Computed values

r2SCAN run on Hf3Cu4Si4 in C2/m finished: a-axis lattice constant = 7.435 Å, unit-cell edge length b = 12.94 Å, lattice parameter c = 3.895 Å
r²SCAN+rVV10 run on Ta3ReSe8 in #44 finished: density of states within about 0.4 eV of the Fermi energy = 0.364 states/eV per atom
OFR2 run on Ti4Ga2Sn3Ge3 in #8 finished: computed band gap Eg = 0.0 eV
HSE06 run on BaCoO3 in #63, (010)-oriented surface, 9.6 Å film finished: largest local spin magnetic moment μ_spin = 2.169 μ_B
r2SCAN run on FeIr2Ni in #119, (100)-oriented surface, 3.6 Å film (remark: doubtful: it includes the strain energy of another functional's geometry) finished: surface energy per unit area = 2.5 J m-2
PBEsol run on RuCo3Cu in #160, (11-20)-oriented surface, 5.1 Å film finished: average nearest-neighbor distance ⟨dNN⟩ = 2.370 Å, vertical distance between the film's topmost and bottommost nuclei = 3.685 Å, minimum distance between any two atoms = 2.313 Å
PET-OMat-S (machine-learned potential) run on SrInAlTe4 in #125, (100)-oriented surface, 8.2 Å film finished: surface energy per unit area = 0.1 J m-2
PBEsol run on Ba5Ca in #123 finished: density of states within about 0.2 eV of the Fermi energy = 1.348 states/eV per atom